First-principles data

a-Si0.6Al0.4O0.4N0.93/4H-SiC interface / r2SCAN with hybrid band edges (remark: a learned potential made the glass) / ΔE_v (barrier for holes): 0.526 eV
AuIn2(111) contact to PtSe2 monolayer / r2SCAN+rVV10 / unrelaxed interfacial cleavage energy: 0.616 J/m2 / interlayer distance: 2.552 angstrom / contact work function: 4.221 eV / change in vacuum level upon adsorption of the 2D material: 0.626 eV
Pnma CoB(210)/F-43m BN(100) interface / r2SCAN+rVV10 (remark: this method failed a lab check: work of separation) / ideal work of separation (W_sep): 3.00 J/m2
largely disordered Ba3Zr/a-ZrO2, interfacial oxygen 7 nm⁻² / r2SCAN with HSE06 band edges (remark: a learned potential made the glass; doubtful) / φ_Bp: 4.372 eV
MgCu2 on InAlAs2(001) / r2SCAN with HSE06 band edges (remark: this method failed its lab check) / φ_Bn: 0.29 eV / φ_Bp: 1.07 eV
KTaO3/K0.5Na0.5Ta0.75Nb0.25O3 heterojunction grown on SrTiO3(001) / a dielectric-dependent hybrid+SOC (remark: this method failed a lab check: barrier for electrons) / conduction band lineup (K0.5Na0.5Ta0.75Nb0.25O3 measured from KTaO3): -0.063 eV
Ge(110) covered by Ni3Ge / r2SCAN with HSE06 band edges / φ_Bn: 0.61 eV / φ_Bp: 0.04 eV
R-3m As(0001)/Pm-3n V3Sn(100) interface / r2SCAN+rVV10 / ideal work of separation (W_sep): 2.18 J/m2 / minimum atom–atom distance between film and substrate: 2.41 angstrom / work function of As minus that of V3Sn: 0.77 eV
Fm-3m SrF2(111) on graphene / r2SCAN+rVV10 (remark: this method missed its lab check) / bulk static ε_r of the film material along the surface normal: 6.49 / clamped-ion bulk permittivity of the film material in the film thickness direction: 2.18
Fm-3m InTe(100)/R-3m SrZrN2(10-14) interface / r2SCAN+rVV10 / minimum atom–atom distance between film and substrate: 2.15 angstrom / interface dipole Δ: 1.39 eV
Fd-3m TiW(111) [bcc (111)]/P-3m1 CaZn2P2(0001) interface / r2SCAN+rVV10 / minimum atom–atom distance between film and substrate: 2.44 angstrom / interface dipole Δ: -0.90 eV
P42/mmc PtS(101) on I4/mmm Ca4P2O(001) / r2SCAN+rVV10 with HSE06 band edges / valence band lineup (PtS measured from Ca4P2O): 0.28 eV / conduction band lineup (PtS measured from Ca4P2O): -0.19 eV